Calculated properties

silicon-rich hydrogenated amorphous silicon nitride (SiN:H) with 13% H (modelled as Si52N56H16), reaction Si-H + HCl → Si-Cl + H2 of one molecule with one Si-H bond, at one 1.48 Å bond picked as typical, with the attacked Si bonded to 1 H and 3 N, and the leaving H to 1 Si | PBE0-D3(BJ) on r2SCAN+rVV10 geometries (remark: the same calculation in r2SCAN+rVV10 missed its lab check on reaction energies; the glass is a bond-switching model) | energy change on reaction (starting from the free gas and the empty glass, by-product lost to the gas phase, negative if energetically favoured) -0.81 eV